Calculated properties

Cu₂O (No. 224), Zn replacing Cu next to N replacing O, charge 0, atom: Cu with 1 N at 1.82 Å and 1 O at 1.86 Å, 1.8 Å from the defect; r2SCAN; net Bader charge on Cu in the ground state: 0.50 e; defect-induced change in the Bader charge on copper: -0.05 e